DFT results

Within rev-vdW-DF2, atomic H adsorbed on Mo(321) precovered with 10.8 H per nm² (1.11 nm² cell) is found to have a smallest bond length between H of the adsorbate and Mo of the surface of 1.95 Å.